Simulation summary

gaseous SbMe2(NHtBu), name: (tert-butylamido)dimethylantimony / ωB97X-D3(BJ) / Hirshfeld charge on Sb: 0.33 e / min. Hirshfeld charge per Me ligand: -0.10 e / most positive Hirshfeld charge of an individual coordinated methyl group: -0.08 e / summed Hirshfeld atomic charges of the tert-butylamido ligand: -0.14 e